First-principles data

| formula | symmetry | case | method | remark | result |
|---|---|---|---|---|---|
| the gas-phase abstraction HfCl4 + SiCl3 → HfCl3 + SiCl4 | - | - | PW6B95-D3(BJ)//ωB97X-D3(BJ) | the same calculation in ωB97M-V missed its lab check on transition metals' reaction enthalpies; strong spin-orbit coupling is left out | ΔH of reaction at 298 K 48.7 kJ mol⁻¹ |
| Si–O bond cleavage in Si(OH)F<sub>2</sub>-OSiH<sub>3</sub> (SiO<sub>2</sub> cluster model) by HF with HCl in aqueous solution | - | 3 further explicit waters, etchant at 1 mol/L, its parts already together, associative path | DLPNO-CCSD(T)/CBS//B3LYP-D4 plus ωB97M-V/SMD solvation | this method missed its lab check | Gibbs free energy of the reactant complex relative to the separated reactants at 25 °C 21.0 kJ mol⁻¹; ΔG<sub>TS1</sub> referenced to the separate reactants (Si–F bond making and H transfer, T = 25 °C) 50.3 kJ mol⁻¹; relative Gibbs energy of the intermediate adduct (25 °C, separated reactants taken as zero) 27.2 kJ mol⁻¹; Gibbs free energy ΔG at 25 °C of the second transition state, in which the Si–O bond breaks and H is transferred, referenced to infinitely separated reactants 36.2 kJ mol⁻¹; Gibbs energy ΔG of the post-reactive complex relative to the reactants at infinite separation (25 °C) 12.3 kJ mol⁻¹ |
| C54 TiSi2 | Fddd | interstitial N, in the lowest form on its migration path | DFT (r2SCAN) | a rival form or path lies close; not checked against measurements | P<sub>min</sub>, lowest principal value of the elastic dipole tensor P<sub>ij</sub> (P > 0 for expansion) 0.8 eV; intermediate principal elastic dipole component (sign convention: positive = expansive) 7.6 eV; largest principal value of the elastic dipole tensor (positive for lattice expansion) 19.0 eV |
| electron-induced dipolar dissociation of gaseous TaO<sub>2</sub>Cl into O⁻ and TaOCl⁺ | - | - | CCSD(T)//ωB97X-D3(BJ) | not checked against measurements | thermodynamic energy threshold E<sub>thr</sub> at 0 K 13.49 eV |
| the aqueous cleavage of the Ge-O bond of GeH2(GeH3)-OH (a cluster model of germanium) by F⁻ | - | 3 further explicit waters, etchant at 1 mol/L, associative path | r²SCAN-D4/SMD//B3LYP-D4 | this method missed its lab check | Gibbs free energy of the reactant complex relative to the separated reactants at 25 °C 23.0 kJ mol⁻¹; relative Gibbs energy of the intermediate adduct (25 °C, separated reactants taken as zero) 43.3 kJ mol⁻¹; Gibbs energy ΔG of the post-reactive complex relative to the reactants at infinite separation (25 °C) 34.1 kJ mol⁻¹ |
| amorphous In-Ga-Zn oxide (In:Ga:Zn = 3:1:1) | - | O atom (neighbours Zn at 1.99 Å (which has 3 O), In at 2.07 Å (6 O), In at 2.19 Å (6 O), In at 2.47 Å (7 O); 2.87 Å from the defect) at interstitial H (charge -1; as H on metal; nearest metals Zn at 1.6 Å, Zn at 1.7 Å, In at 2.6 Å, In at 2.7 Å and In at 3.5 Å) | r²SCAN ΔSCF | not checked against measurements; a learned potential made the glass; usually not the lowest form at this charge; includes a lasting rearrangement of the glass; without the cell's charged background, about 0.2 eV higher per unit of positive charge | oxygen 1s core-level binding energy minus its mean value in the film without defects -0.57 eV |
| titanium monosilicide | Pnma | slip along [010] on the (101) plane, between atomic planes 1.02 Å apart, axes b < c < a | PBEsol on r²SCAN geometries | not checked against measurements | unstable stacking fault energy γ<sub>usf</sub> with relaxation only normal to the slip plane 2989 mJ/m² |
| bare (111)-oriented rhodium surface | - | C atom (bonded to 2 H and C, and to Rh of the surface; one of 2 alike) of intact adsorbed C2H4, coverage 1.01 per nm² | r²SCAN ΔSCF on r²SCAN+rVV10 geometries | not checked against measurements | work-function-corrected C 1s BE shift (adsorbate-free surface Φ added) relative to C bonded to 2 H and C in gas-phase C<sub>2</sub>H<sub>4</sub> -1.91 eV; initial-state contribution to the C 1s core-level shift relative to C bonded to 2 H and C in gas-phase C<sub>2</sub>H<sub>4</sub> (work function of the adsorbate-free surface added) 1.53 eV; core-hole screening contribution to the C 1s XPS shift from C coordinated to 2 H and C in C<sub>2</sub>H<sub>4</sub> vapor with the pre-adsorption surface work function added -3.44 eV |